Computed values

formula & space group & functional & remark & total magnetic moment per atom [μB/atom] \\
\hline
As4CsK3Si2 & Pmma & r2SCAN+rVV10 & - & 0.00 \\
GeS4Th & I4_1/a & r2SCAN+rVV10 & - & 0.00 \\
B5PbSc3 & R-3m & r²SCAN & - & 0.00 \\
HfZr2Si & P42/n & r²SCAN & - & 0.00 \\
Nb2NiS4Se & Cmcm & r2SCAN+rVV10 & - & 0.00 \\
K4Mn15S21 & C2/m & r²SCAN & the magnetic order is undecided & 0.95 \\
S3ScSeSiTl & P2_1 & r²SCAN & - & 0.00 \\
CLa5Te4 & I4/m & r2SCAN+rVV10 & - & 0.00 \\
CdCs2O4Sn & I-4 & r²SCAN & - & 0.00 \\
InTe3 & P4/nmm & r2SCAN+rVV10 & - & 0.00 \\
Nb11Co10Au4Hg4Sn11 & Amm2 & r2SCAN+rVV10 & - & 0.00 \\
Lu3Si6N11 & P4bm & r²SCAN & - & 0.00 \\
CsIr2B2 & I4/mmm & r2SCAN+rVV10 & - & 0.00 \\
Al16Ga8In7O48Sb & P2 & HSE & - & 0.00 \\
BCaPd6Y & R-3m & r²SCAN & - & 0.00 \\
CuNi2S3 & R3m & r²SCAN & - & 0.00 \\
BrN71W4 & P1 & HSE06+D3 & - & 0.00 \\
MnTa3O6 & P6322 & r²SCAN & - & 0.48 \\
CaCo3As8O16 & P-4b2 & r2SCAN+U & - & 0.00 \\
FeLa2NaO6 & P2_1/c & r2SCAN+rVV10 & - & 0.00 \\
P7Pd9Rb2Zr3 & P-6 & r2SCAN+rVV10 & - & 0.00 \\
AsCu3Pd & P2_1/m & r²SCAN & - & 0.00 \\
Be6Ge3N20Si7Zn4 & Pm & HSE & - & 0.00 \\
Ni2Se3 & Pbcn & r2SCAN+rVV10 & the magnetic order is undecided & 0.00 \\
LiCuBeSnS4 & I-4 & HSE & - & 0.00 \\
weberite-type La3TaO7 & Cmcm & HSE & - & 0.00 \\
Tl2Hf4N3 & P-3m1 & r²SCAN & - & 0.00 \\
NbW2Se2S3Cl & R3m & r2SCAN+rVV10 & - & 0.00 \\
Be7MgP16Si8 & P-4 & LAK & - & 0.00 \\
Cu3O6W & Pa-3 & r²SCAN & - & 0.00 \\
As7Cr8O48PaSn8 & Cmm2 & r2SCAN+U & the magnetic order is undecided & 0.00 \\
Cr2N11W8 & Cmmm & r²SCAN & - & 0.00 \\